Calculated properties

WMoSSe3 (P-6m2) by DFT-HSE06 -> calculated widest gap near the Fermi level 1.035 eV, calculated gap between filled and empty levels 1.035 eV
hexagonal Ti6CuAlGa intermetallic (P-6) by DFT-PBEsol -> formation energy -0.24 eV/atom
monoclinic As2GaIn5Sb4 (C2), (100) surface plane, 6.7 Å thick by DFT-HSE06 -> ionization potential 5.07 eV
Ca2PtPdSn4 (Amm2), Ag substituting for Pd, 1 in 4 by HSE12s -> density of states within about 0.4 eV of the Fermi level 0.284 states/eV per atom
orthorhombic MnAlSi (manganese aluminum silicide) (Pnma), (010) surface plane, 9.1 Å thick by DFT-PBEsol -> mean distance to the nearest neighbour 2.450 Å, distance between the film's outermost nuclei 7.810 Å, shortest distance between two atoms 2.429 Å
trigonal TiHfTaSe6 (titanium hafnium tantalum selenide) (P3m1), V_Se^{×} (site 3 of 6), supercell of 36 atoms by rev-vdW-DF2 -> density of states within about 0.4 eV of the Fermi level 0.492 states/eV per atom
orthorhombic Ti2TaVO8 (titanium tantalum vanadium oxide) (Imm2) by DFT-PBEsol -> density of states within about 0.4 eV of the Fermi level 0.380 states/eV per atom, spin polarisation near the Fermi level 75.60 %, shear modulus (Hill average) 106.2 GPa, Young's modulus (Hill average) 276.3 GPa, largest spin moment on one atom 1.311 μB, Poisson's ratio (Hill average) 0.300
NiPd3Ge4 (Cc) by DFT-PBEsol -> formation energy -0.45 eV/atom
orthorhombic Hf2IrSi2 (hafnium iridium silicide) (Immm), (100) surface plane, 7.5 Å thick by DFT-PBEsol -> work function 4.43 eV
trigonal CsMnVCl6 (cesium manganese vanadium chloride) (P312), (11-20) surface plane, 9.5 Å thick by WC -> magnetic moment 0.78 μB/atom
tetragonal BClCuH4O4 (P4/n), Ge_B, 1 out of 4 by DFT-PBEsol -> net spin moment of the cell 3 μB, largest spin moment on one atom 0.540 μB
orthorhombic TaCoSi (tantalum cobalt silicide) (Pnma), Nb_Ta, 1 out of 8 by HSEsol -> density of states within about 0.4 eV of the Fermi level 0.218 states/eV per atom
UBiTe (P4/nmm), neutral Bi-on-U antisite, 24-atom cell by DFT-PBEsol -> mean outward shift of the defect site's first shell of neighbours 0.057 Å, largest shift of a host atom 0.077 Å
rhombohedral SrCaF2 (strontium calcium fluoride) (R-3m) by DFT-HSE06 -> calculated band gap 0.00 eV
orthorhombic Rh5Sn intermetallic (Cmmm) by r²SCAN+SOC (remark: doubtful: it includes the strain energy of another functional's geometry) -> formation energy -0.16 eV/atom
orthorhombic Nb2IrPdSi2 (niobium iridium palladium silicide) (Pmc2_1), Zn_Si (site 1 of 2), 1 out of 8 by r²SCAN+SOC (remark: doubtful: it includes the strain energy of another functional's geometry) -> substitution energy 1.52 eV